Simulation summary

1. yttrium iron silicide YFe4Si2 [Pnnm]: r2SCAN meta-GGA plasma energy 3.14 eV, RMS Fermi velocity 3.65 ×10⁵ m/s, figure of merit ρ0λ 20.1 ×10⁻¹⁶ Ω m², ωp,min 2.77 eV, plasma frequency along the direction where it is highest 3.42 eV, resistivity scaling figure of merit ρλ for the best axis 18.4 ×10⁻¹⁶ Ω m²
2. copper gold fluoride CuAuF5 [C2/c]: r2SCAN+U+rVV10 energy above the convex hull 64 meV atom⁻¹, crystallographic density Dx 6.48 g/cc, E_form (SOC) -1.434 eV atom⁻¹
3. intermetallic LaTa2Ru2 [I4/mmm]: r2SCAN meta-GGA volume-normalized absorption cross section of a small nanosphere in water (400–700 nm) 11 μm²/μm³, volume-normalized absorption cross section of a small nanosphere in water (700–1350 nm) 5.3 μm²/μm³
4. intermetallic NaCeSn [P63/mmc]: r2SCAN meta-GGA N(EF) with SOC 0.14 per eV per atom